Simulation summary

revPBE predicts that zinc cobaltite (No. 227) (remark: without LO-TO splitting) has a highest optical phonon frequency at Γ of 659 cm⁻¹. When ZnCo2O4 (spinel, Fd-3m) is measured, the highest zone-centre phonon is 686.31 cm⁻¹ (A1g, Raman-active modes only, cation-disordered electrodeposited film).